First-principles data

At the SevenNet-0 (machine-learned potential) level, CuHg2GaTeS3 (Cm) shows an arithmetic mean of the Voigt and Reuss shear moduli of 14.23 GPa, a VRH Young's modulus of 38.97 GPa, a highest Γ-point phonon frequency of the simulation cell of 288.8 1/cm, a ΔE_mix vs. I-42m CuHg2GaS4 and I-42m CuHg2GaTe4 of 22.42 meV atom⁻¹, a polycrystalline Poisson's ratio ν (Hill average) of 0.369 and a longitudinal wave velocity of the polycrystalline aggregate of 3.308 km s⁻¹.
According to SevenNet-l3i5 (machine-learned potential), Ba3LaSr4Zn2 (Amm2) has an arithmetic mean of the Voigt and Reuss shear moduli of 8.09 GPa, a VRH Young's modulus of 20.25 GPa, a highest Γ-point phonon frequency of the simulation cell of 113.2 1/cm, a ΔE_mix vs. I4/mmm Ba2Sr2Zn and I4/mmm La2Sr2Zn of 17.06 meV atom⁻¹, a polycrystalline Poisson's ratio ν (Hill average) of 0.252 and a longitudinal wave velocity of the polycrystalline aggregate of 2.569 km s⁻¹.
At the PET-OMat-S (machine-learned potential) level, HfCoAl (P-62m) shows an arithmetic mean of the Voigt and Reuss shear moduli of 68.48 GPa, a VRH Young's modulus of 177.6 GPa, a c11 of 221.4 GPa, a c12 of 94.06 GPa, a c13 of 121.3 GPa and a c33 of 196.7 GPa.
At the PET-OMAD-S (machine-learned potential) level, Cu4Al2InBS8 (C2) shows an arithmetic mean of the Voigt and Reuss shear moduli of 34.04 GPa, a VRH Young's modulus of 90.28 GPa, a highest Γ-point phonon frequency of the simulation cell of 563.0 1/cm, a ΔE_mix vs. I-4 Cu2AlBS4 and I-4 Cu2AlInS4 of 36.56 meV atom⁻¹, a polycrystalline Poisson's ratio ν (Hill average) of 0.326 and a longitudinal wave velocity of the polycrystalline aggregate of 5.677 km s⁻¹.
At the GFN1-xTB (tight binding) level, Al2Ga4NP3As2 (Pm) shows an arithmetic mean of the Voigt and Reuss shear moduli of 34.94 GPa, a VRH Young's modulus of 89.44 GPa, a highest Γ-point phonon frequency of the simulation cell of 475.4 1/cm, a ΔE_mix vs. Pm Ga6NP3As2 and Pm Al6NP3As2 of -38.02 meV atom⁻¹, a polycrystalline Poisson's ratio ν (Hill average) of 0.280 and a Vickers hardness HV from an empirical formula of 5.276 GPa.
According to PET-OMat-S (machine-learned potential), Ta6W5Al (Immm) has an arithmetic mean of the Voigt and Reuss shear moduli of 81.09 GPa, a VRH Young's modulus of 217.2 GPa, a polycrystalline Poisson's ratio ν (Hill average) of 0.340, a longitudinal wave velocity of the polycrystalline aggregate of 4.501 km s⁻¹, a transverse acoustic velocity vT in polycrystalline form of 2.218 km s⁻¹ and a Debye temperature from elastic wave velocities of 288.0 K.
At the vdW-DF2 level, Ra2TeH2 (I4/mmm) shows an arithmetic mean of the Voigt and Reuss shear moduli of 14.43 GPa, a VRH Young's modulus of 36.80 GPa, a c11 of 58.76 GPa, a c12 of 11.17 GPa, a c13 of 16.54 GPa and a c33 of 41.49 GPa.
At the MACE-MPA-0 (machine-learned potential) level, SrPdZnSn2 (P4/nmm) shows an arithmetic mean of the Voigt and Reuss shear moduli of 17.04 GPa, a VRH Young's modulus of 46.23 GPa, a c11 of 75.49 GPa, a c12 of 33.06 GPa, a c13 of 47.48 GPa and a c33 of 81.26 GPa.
According to SevenNet-l3i5+D3(BJ) (machine-learned potential), SrPb2F6 (Immm) has an arithmetic mean of the Voigt and Reuss shear moduli of 27.11 GPa, a VRH Young's modulus of 71.26 GPa, a polycrystalline Poisson's ratio ν (Hill average) of 0.315, a longitudinal wave velocity of the polycrystalline aggregate of 3.892 km s⁻¹, a transverse acoustic velocity vT in polycrystalline form of 2.025 km s⁻¹ and a Debye temperature from elastic wave velocities of 261.4 K.
At the MACE-MPA-0 (machine-learned potential) level, Mg4Rh8Al3Si (Pm-3m) shows an arithmetic mean of the Voigt and Reuss shear moduli of 89.17 GPa, a VRH Young's modulus of 226.1 GPa, a highest Γ-point phonon frequency of the simulation cell of 350.9 1/cm, a ΔE_mix vs. Fm-3m MgRh2Si and Fm-3m MgRh2Al of -11.06 meV atom⁻¹, a polycrystalline Poisson's ratio ν (Hill average) of 0.268 and a longitudinal wave velocity of the polycrystalline aggregate of 6.092 km s⁻¹.
According to MACE-MPA-0 (machine-learned potential), W5Ta4 (I4/mmm) has an arithmetic mean of the Voigt and Reuss shear moduli of 107.8 GPa, a VRH Young's modulus of 290.1 GPa, a c11 of 476.8 GPa, a c12 of 230.8 GPa, a c13 of 222.2 GPa and a c33 of 505.9 GPa.
At the SevenNet-l3i5 (machine-learned potential) level, Mn2FeB2 (P4/mbm) shows an arithmetic mean of the Voigt and Reuss shear moduli of 89.61 GPa, a VRH Young's modulus of 238.6 GPa, a c11 of 358.3 GPa, a c12 of 201.5 GPa, a c13 of 209.1 GPa and a c33 of 234.3 GPa.
According to DFT-PBEsol, PbSnTeS (Pmmm) has an arithmetic mean of the Voigt and Reuss shear moduli of 29.18 GPa, a VRH Young's modulus of 73.85 GPa, a highest Γ-point phonon frequency of the simulation cell of 122.4 1/cm, a polycrystalline Poisson's ratio ν (Hill average) of 0.266, a longitudinal wave velocity of the polycrystalline aggregate of 3.610 km s⁻¹ and a transverse acoustic velocity vT in polycrystalline form of 2.040 km s⁻¹.
At the PET-OMAD-S (machine-learned potential) level, Au3In5Sb (Imm2) shows an arithmetic mean of the Voigt and Reuss shear moduli of 11.31 GPa, a VRH Young's modulus of 32.22 GPa, a polycrystalline Poisson's ratio ν (Hill average) of 0.424, a longitudinal wave velocity of the polycrystalline aggregate of 2.920 km s⁻¹, a transverse acoustic velocity vT in polycrystalline form of 1.062 km s⁻¹ and a Debye temperature from elastic wave velocities of 125.1 K.
According to DFT-PBEsol, K2SBr6 (Fm-3m) has an arithmetic mean of the Voigt and Reuss shear moduli of 7.73 GPa, a VRH Young's modulus of 19.96 GPa, a c11 of 22.90 GPa, a c12 of 12.53 GPa, a c44 of 10.09 GPa and a highest Γ-point phonon frequency of the simulation cell of 312.9 1/cm.
At the MACE-MPA-0 (machine-learned potential) level, Ba2SrFe2SnO9 (P-3m1) shows an arithmetic mean of the Voigt and Reuss shear moduli of 67.21 GPa, a VRH Young's modulus of 170.3 GPa, a c11 of 216.3 GPa, a c12 of 78.66 GPa, a c13 of 71.35 GPa and a c33 of 219.5 GPa.